## free-standing HfO2 slab (parent phase: polar orthorhombic Pca21, orientation: (100), cation layers: 6), polar along c, each face carrying 2 × 2 F in place of 2 O per 25 Å²
PBEsol on r2SCAN+rVV10 geometries results
remark: not checked against measurements
γ_surf (mean of both faces, relative to the crystal and free HF and H2O at 0 K): -1.0 J m-2
ΔE vs. bulk m-phase (P21/c) and free HF and H2O at 0 K: -206.7 meV per cation
E(parent bulk) − E(monoclinic P21/c bulk): 60.0 meV per cation
ΔE per O → 2 F exchange vs. the bare slab (HF in, H2O out, negative if favorable): -2.088 eV
magnitude of the vacuum-level step across the film: 0.00 eV

## low-density non-crystalline InGaZnO4 (mass density 5.24 g/cm³), In atom (neighbours O at 2.05, 2.09, 2.13, 2.16 and 2.27 Å; nearest metal Ga at 2.88 Å; 3.35 Å from the defect) at an O vacancy holding two H (charge +1; as two H on metals; the missing O was bonded to 2 Ga and 2 Zn; nearest metals Ga at 1.8 Å, Zn at 2.1 Å, Ga at 2.7 Å, Zn at 3.0 Å and Zn at 3.6 Å)
LAK on r2SCAN geometries results
remark: a learned potential made the glass; the structure isn't a minimum in HSE06; this form is never the stable one in HSE06
integrated s spin density within the atom's PAW sphere: -0.002 electrons
p-orbital spin population in the atom's PAW sphere: -0.002 electrons
n_d↑ − n_d↓ in the atom's PAW sphere: 0.000 electrons

## gas-phase dissociative ionization e⁻ + In(CH2tBu)Cl2 → InCl2 + CH2tBu⁺ (rearranged) + 2 e⁻
r2SCAN-D4//ωB97X-D3(BJ) results
remark: not checked against measurements
thermodynamic threshold (T = 0 K): 8.85 eV

## dissociative electron attachment to gas-phase IrO2I2 yielding IrO2I⁻ + I
ωB97M-V//ωB97X-D3(BJ) results
remark: not checked against measurements
thermodynamic threshold (T = 0 K): -2.28 eV

## (111)-oriented bixbyite In2O3 with a clean surface, ligand transfer O* + BF3 → O-BF2* + F*, which hands F to a top In atom (originally bonded to 5 O), simulation cell with a 1.78 nm² cross-section parallel to the surface
RPBE//r2SCAN+rVV10 results
remark: not checked against measurements; the ligand ends on another atom
reaction energy relative to the separated reactants: -0.89 eV

## one Mo atom dissolved in the fluorosilicate dielectric (SiOF) with 7% F, averaged over the lowest-energy site in each cell
r²SCAN results
remark: not checked against measurements; the glass is a bond-switching model
ε(3+/2+) − E_v: 0.10 eV
ε(2+/+) − E_v: 2.22 eV
ε(+/0) − E_v: 3.77 eV

## polar Pca2₁ orthorhombic ZrO2, biaxially strained (+2%) (111) film, monodomain state, direction 1 the long axis and direction 3 the polar axis, with P measured from fluorite
GGA-PBEsol results
remark: not checked against measurements
piezoelectric modulus d33,f of a laterally clamped film along the surface normal: -0.85 pm/V

## zinc-blende SiGe, Cu incorporated on the Si sublattice (CuSi), atomically ordered alloy, global-minimum geometry for each charge state q
DD-r2SCAN results
remark: the spin is unsure; not checked against measurements
lowest of the three principal elastic dipole components, charge -1, Fermi level pinned to the VBM (positive = lattice dilation): -9.3 eV
elastic dipole tensor, middle principal component, q = -1, E_F at VBM, positive if the defect expands the lattice: 2.8 eV
largest eigenvalue of the defect force-dipole tensor at charge -1, with the Fermi level at the valence band edge (positive when the defect expands the lattice): 2.8 eV

## Al2Cu [I4/mcm, No. 140], vacancy-mediated Al self-diffusion jump, jump vector (-0.32, -0.32, 0) in fractional coordinates, jump length 2.7 Å
r2SCAN + a wind-force scattering model results
remark: this method missed its lab check
electromigration wind-force coefficient K, Z*_wind × ρ, with j parallel to the jump vector (negative = force in the direction of electron flow): -54 micro-ohm cm

## amorphous In-Ga-Zn oxide (In:Ga:Zn = 5:1:3), Ga atom (bonded to 4 O; 3.58 Å from the defect) at an O vacancy (charge 0; the missing O was bonded to 1 Ga and 2 Zn; nearest metals Ga at 1.6 Å, Zn at 1.7 Å, Zn at 1.8 Å, In at 3.0 Å and Ga at 3.4 Å)
r²SCAN results
remark: not checked against measurements; a learned potential made the glass; with the core hole its sign may differ
initial-state Ga 1s core-level binding energy shift relative to the Ga average in the defect-free film: -0.28 eV
initial-state Ga 1s core-level shift (CLS) from the same atom's binding energy in the pristine structure: -0.09 eV

## gaseous IrO2F2⁻, singlet, anion of: difluorodioxoiridium
r2SCAN-D4//ωB97X-D3(BJ) results
triplet energy relative to the singlet (without ZPE): 0.22 eV

## gaseous WSF2, name: difluorosulfidotungsten
binary-encounter-Bethe (BEB) theory on Hartree-Fock orbitals with an ωB97M-V threshold results
remark: not checked against measurements; Hartree-Fock's electronic state may differ from DFT's
total electron-impact ionization cross section at the peak: 9.65 Å²
energy of the electron-impact ionisation cross-section maximum: 80 eV

## gas-phase dissociative electron attachment e⁻ + MeSH → SMe⁻ + H, parent molecule: methanethiol
B2GP-PLYP-D3(BJ)//ωB97X-D3(BJ) results
remark: not checked against measurements
thermodynamic threshold (T = 0 K): 1.82 eV

## interstitial H in a stack of amorphous HfO2 between Pt(111) electrodes, 3.0 Å inside the electrode from interface 1, 9.9×10¹³ per cm²
HSE06 results
remark: one site in one model; run without spin
Bader charge of the H atom: -0.01 e

## gas-phase reaction SnH3(OMe) → SnH2 + MeOH
transition-state theory on ωB97M-V//PBE0-D3(BJ) results
remark: not checked against measurements
log10 of the high-pressure-limit rate constant in s⁻¹ at 200 °C: -8.8
log10 of the high-pressure-limit rate constant in s⁻¹ at 300 °C: -4.9
log10 of the high-pressure-limit rate constant in s⁻¹ at 400 °C: -2.1

## the gas-phase reaction GeCl3(NHEt) → GeCl3 + NHEt
a collision-limit estimate on ωB97M-V//PBE0-D3(BJ) results
remark: not checked against measurements
upper bound on log10(k∞/s⁻¹) at 200 °C: -16.2
upper bound on log10(k∞/s⁻¹) at 300 °C: -9.9
upper bound on log10(k∞/s⁻¹) at 400 °C: -5.5

## clean Ru(0001) surface, Al atom (in CH3AlCl; bonded to C and Cl, and to 3 Ru of the surface) of reacted AlMeCl2 (split into CH3AlCl (on Ru) and Cl (on Ru)), surface concentration Γ = 0.99 nm⁻²
PBEsol ΔSCF on r2SCAN+rVV10 geometries results
remark: not checked against measurements; other products may be lower
core-level Al 2p3/2 binding-energy shift (relative to Al bonded to C and 2 Cl in gaseous AlMeCl2, after adding the adsorbate-free surface's work function): -3.74 eV

## Cl transfer from adsorbed Al(acac)Cl to the Al/Ir-terminated IrAl(110) surface to leave adsorbed Al(acac), acac: acetylacetonate
harmonic transition-state theory on optB88-vdW//rev-vdW-DF2 results
remark: the same calculation in rev-vdW-DF2 missed its lab check on barriers
log10 of the forward rate constant in s⁻¹ at 200 °C: 6.0
log10 of the forward rate constant in s⁻¹ at 300 °C: 7.6
log10 of the forward rate constant in s⁻¹ at 400 °C: 8.8
300 °C reverse rate constant per site at unit coverages, log10(k/s⁻¹): 9.4

## first transition state in the aqueous cleavage of the Al-O bond of Al(OH)2(H2O)-OSi(OH)3 (a cluster model of a silicate of Al) by HF, 3 further explicit waters, etchant at 1 mol/L, a path on which the metal first binds the new group; at this point: Al-F forms and H transfer
ωB97M-V/SMD//B3LYP-D4 results
Wiberg bond index of the Al–O bond to the leaving group: 0.57
IAO atomic charge at the Al centre: 1.52 e
leaving-oxygen IAO charge: -1.07 e
Al-F Wiberg bond order (forming bond): 0.12

## Al(acac)Cl adsorbed on Al/Sc-terminated Al3Sc(111), acac: acetylacetonate
rev-vdW-DF2 results
remark: some starts fell apart, so it may be short-lived
shortest adsorbate-surface Al-Al bond length: 2.54 angstrom
d(Al_ads–Sc_surf), shortest: 3.10 angstrom
d(Cl_ads–Sc_surf), shortest: 2.78 angstrom
max. C-C bond length (adsorbate): 1.50 angstrom
internal Al-O bond length of the adsorbate: 1.82 angstrom
internal C-O bond length of the adsorbate: 1.31 angstrom

## strontium-doped ZrO2, monoclinic P21/c polymorph, 3.12% cation-site substitution, 1.56% of O sites vacant as compensation, film constrained in plane to the (001) net of the polar phase, biaxially strained by 0%, own lowest-energy orientation, alloy modeled by one Zr31SrO63 SQS
r2SCAN+rVV10 results
mean BEC of Sr: 2.69 e
mean BEC of Zr: 5.27 e
mean BEC of O: -2.64 e

## 180° domain wall on (110) in polar orthorhombic (Pca21) Hf0.5Zr0.5O2, a twin that exchanges a and b, by the operation (b,a,-c), cations ordered in planes that alternate along c
r²SCAN results
remark: not checked against measurements
DW energy: 494.8 mJ/m²
areal energy barrier for the whole domain wall to move by one step, oxygen not leaving its cation tetrahedron: 111.1 mJ/m²
polarization jump across the domain wall, O kept within its cation tetrahedron: 103.7 μC cm⁻²

## Al on the Ni site at the (110) twin boundary in MnP-type NiSi, 1 solute atom per 0.68 nm²
RPBE results
remark: not checked against measurements
energy change on moving the solute from a substitutional site in bulk NiSi to the most stable segregation site: -0.58 eV

## reaction CHF2CF2CH2F(g) + e⁻ → CHF2CFCH2F⁻(g, weakly bound fragment complex) + F(g), parent molecule: 1,1,2,2,3-pentafluoropropane
r2SCAN-D4//ωB97X-D3(BJ) results
remark: not checked against measurements
thermodynamic threshold (T = 0 K): 2.41 eV